Calculations on 3-hexyne adsorbed on amorphous Si3N4 with 4.3 NH2 and 4.3 NH per nm² (1.16 nm² cell) with transition-state theory on HSE06-D3(BJ)//r2SCAN+rVV10 (remark: not checked against measurements; one patch of a glass that a learned potential made; the slab has a lower form) yield an Arrhenius E_a for molecular desorption at 250 °C of 0.72 eV, a log10 of the molecular desorption rate constant in s⁻¹ at 150 °C of 8.3, a log10 of the molecular desorption rate constant in s⁻¹ at 250 °C of 9.9, a log10 of the molecular desorption rate constant in s⁻¹ at 350 °C of 11.0 and a log10 of the molecular desorption rate constant in s⁻¹ at 450 °C of 11.8. With transition-state theory on ωB97M-V//r2SCAN+rVV10, we obtain for bis(ethylcyclopentadienyl)ruthenium adsorbed on a full inhibitor layer of (dimethylamino)trimethylsilane (bound by SiMe3(NMe2) + H* → SiC3H9* + C2H7N; 2.5 per nm²), less one molecule per cell, on alpha-cristobalite SiO2(101) with 4.9 surface hydroxyls per nm² present as single silanols (simulation cell cross-section 1.63 nm²) (remark: not checked against measurements; with estimated vibrations) an Arrhenius E_a for molecular desorption at 250 °C of 0.82 eV, a log10 of the molecular desorption rate constant in s⁻¹ at 150 °C of 8.4, a log10 of the molecular desorption rate constant in s⁻¹ at 250 °C of 10.3 and a log10 of the molecular desorption rate constant in s⁻¹ at 350 °C of 11.6. With transition-state theory on r2SCAN+rVV10, we obtain for ZrCl4 adsorbed on clean (110) facet of W (simulation cell cross-section 1.13 nm²) (remark: the adsorbed molecule has a nearly broken bond) an Arrhenius E_a for molecular desorption at 250 °C of 3.34 eV, a log10 of the pre-exponential for desorption of the adsorbed molecule without reaction, in s⁻¹, at 250 °C of 17.7, a log10 of the molecular desorption rate constant in s⁻¹ at 150 °C of -22.1, a log10 of the molecular desorption rate constant in s⁻¹ at 250 °C of -14.5, a log10 of the molecular desorption rate constant in s⁻¹ at 350 °C of -9.3 and a log10 of the molecular desorption rate constant in s⁻¹ at 450 °C of -5.6. Calculations on MoCl5 adsorbed on a full inhibitor layer of pyridine (bound by pyridine → pyridine*; 2.5 per nm²), less one molecule per cell, on bare Ru(0001) (1.57 nm² cell) with transition-state theory on rev-vdW-DF2//r2SCAN+rVV10 (remark: not checked against measurements; with estimated vibrations) yield an Arrhenius E_a for molecular desorption at 400 °C of 5.13 eV, a log10 of the molecular desorption rate constant in s⁻¹ at 250 °C of -30.8, a log10 of the molecular desorption rate constant in s⁻¹ at 400 °C of -19.8 and a log10 of the molecular desorption rate constant in s⁻¹ at 550 °C of -12.8. With transition-state theory on optB88-vdW//r2SCAN+rVV10, we obtain for bis(ethylcyclopentadienyl)ruthenium adsorbed on a full inhibitor layer of aniline (bound by aniline + OH* → C6H6N* + H2O; 4.5 per nm²), less one molecule per cell, on a-Al2O3 (7.2 OH/nm²) (simulation cell cross-section 1.11 nm²) (remark: not checked against measurements; crowded by its periodic images; one patch of a glass that a learned potential made; the slab has a lower form; with estimated vibrations) an Arrhenius E_a for molecular desorption at 250 °C of 0.85 eV, a log10 of the molecular desorption rate constant in s⁻¹ at 150 °C of 8.1, a log10 of the molecular desorption rate constant in s⁻¹ at 250 °C of 10.0 and a log10 of the molecular desorption rate constant in s⁻¹ at 350 °C of 11.3.